First-principles data

Task: estimate the r²SCAN linear response result for TlFeO2 (space group No. 167) (transition: Néel).
Answer: Weiss temperature from linear-response exchange parameters -1408 K, width of the magnon spectrum calculated by linear response 171 meV and magnon velocity from linear response 58.5 km s⁻¹

Task: estimate the the spins' linear response (PBE+U, then mean field) result for Pb<sub>6</sub>GdLi (space group Fm-3m) (transition: Néel).
Answer: Weiss temperature from linear-response exchange parameters -78 K

Q: What does PBE linear response give for MnCr2O6 (space group P42/mnm) (transition: Curie)?
A: The Weiss temperature from linear-response exchange parameters is 131 K.

Task: estimate the r²SCAN linear response result for Fe<sub>2</sub>O<sub>3</sub> (space group R-3) (transition: Curie).
Answer: Weiss temperature from linear-response exchange parameters -951 K
When Fe2O3 (α, R-3c) is measured, the Curie-Weiss temperature is -2940 K (from susceptibility well above the Néel temperature).

Task: estimate the r²SCAN linear response result for V<sub>2</sub>RaF<sub>6</sub> (space group P6<sub>3</sub>/mmc) (transition: Néel).
Answer: Weiss temperature from linear-response exchange parameters -789 K, width of the magnon spectrum calculated by linear response 102 meV and magnon velocity from linear response 36.7 km s⁻¹

Q: What does r²SCAN linear response give for MnCuKSe<sub>2</sub> (space group Cccm) (transition: Néel)?
A: The Weiss temperature from linear-response exchange parameters is -997 K, the width of the magnon spectrum calculated by linear response is 101 meV and the magnon velocity from linear response is 45.9 km s⁻¹.

Task: estimate the PBE linear response result for Fe<sub>4</sub>HfLu (space group F-43m) (transition: Curie).
Answer: Weiss temperature from linear-response exchange parameters 1156 K, width of the magnon spectrum calculated by linear response 541 meV and spin-wave stiffness D from linear response 550 meV Å²

Q: What does r²SCAN linear response give for CrNd<sub>2</sub>N<sub>3</sub> (space group Immm)?
A: The Weiss temperature from linear-response exchange parameters is 270 K.